Computed values

PBEsol + Kubo-Greenwood gives Ta45N30O25 in amorphous form (melt-quenched, atoms at rest) (remark: the same calculation in r2SCAN missed its lab check on glasses; the true value may be far higher, owing to localization; a learned potential made the glass) a residual resistivity of 502 μΩ cm.